DFT-r2SCAN predicts that the (0001) surface of Lu2Zn17 (R-3m) (remark: on the LuZn3 side of (0001), next to Lu and Zn) has a barrier to splitting adsorbed N2 in r2SCAN of 1.12 eV, a barrier to splitting gaseous N2 in r2SCAN of 0.61 eV, an energy of N2's fragments side by side in r2SCAN of -1.11 eV and a transition-state energy for splitting N2 in r2SCAN of 0.612 eV.
DFT-r2SCAN predicts that Ca$_{4}$Zn$_{3}$Si(001) (Pmm2, No. 25) (remark: on the second side of (001), next to Ca and Zn) has a barrier to splitting adsorbed N2 in r2SCAN of 1.23 eV, a barrier to splitting gaseous N2 in r2SCAN of 0.56 eV, an energy of N2's fragments side by side in r2SCAN of -1.00 eV and a transition-state energy for splitting N2 in r2SCAN of 0.557 eV.
DFT-r2SCAN predicts that YIrCd$_{2}$(010) (Cmcm, No. 63) (remark: on (010), next to Cd, Ir and Y) has a barrier to splitting adsorbed N2 in r2SCAN of 1.38 eV, a barrier to splitting gaseous N2 in r2SCAN of 1.02 eV, an energy of N2's fragments side by side in r2SCAN of 0.21 eV and a transition-state energy for splitting N2 in r2SCAN of 1.023 eV.
DFT-r2SCAN gives Ca$_{2}$Zn$_{3}$Ga(001) (Cm, No. 8) (remark: on the first side of (001), next to Ca, Ga and Zn) a barrier to splitting adsorbed N2 in r2SCAN of 1.48 eV, a barrier to splitting gaseous N2 in r2SCAN of 1.23 eV, an energy of N2's fragments side by side in r2SCAN of -1.01 eV and a transition-state energy for splitting N2 in r2SCAN of 1.230 eV.
DFT-r2SCAN predicts that the (100) surface of rock-salt SrO (Fm-3m) (remark: on (100), next to O and Sr) has a barrier to splitting adsorbed N2 in r2SCAN of 6.48 eV, a barrier to splitting gaseous N2 in r2SCAN of 6.38 eV, an energy of N2's fragments side by side in r2SCAN of 6.13 eV and a transition-state energy for splitting N2 in r2SCAN of 6.377 eV.
DFT-r2SCAN predicts that MnFeGa$_{2}$(111) (P4/mmm, No. 123) (remark: on (111), next to Fe, Ga and Mn) has a barrier to splitting adsorbed N2 in r2SCAN of 2.76 eV, a barrier to splitting gaseous N2 in r2SCAN of 2.53 eV, an energy of N2's fragments side by side in r2SCAN of 1.22 eV and a transition-state energy for splitting N2 in r2SCAN of 2.531 eV.
DFT-r2SCAN gives La$_{5}$CS$_{4}$(001) (I4/m, No. 87) (remark: on (001), next to C and La) a barrier to splitting adsorbed N2 in r2SCAN of 0.28 eV and an energy of N2's fragments side by side in r2SCAN of -1.44 eV.
DFT-r2SCAN gives Co$_{7}$Pt(111) (Fm-3m, No. 225) (remark: on the Co side of (111), next to Co) a barrier to splitting adsorbed N2 in r2SCAN of 1.81 eV, a barrier to splitting gaseous N2 in r2SCAN of 1.32 eV, an energy of N2's fragments side by side in r2SCAN of 0.99 eV and a transition-state energy for splitting N2 in r2SCAN of 1.325 eV.
DFT-r2SCAN gives Fe$_{13}$Ga$_{3}$(100) (Amm2, No. 38) (remark: on the first side of (100), next to Fe and Ga) a barrier to splitting adsorbed N2 in r2SCAN of 1.95 eV, a barrier to splitting gaseous N2 in r2SCAN of 1.67 eV, an energy of N2's fragments side by side in r2SCAN of 1.20 eV and a transition-state energy for splitting N2 in r2SCAN of 1.669 eV.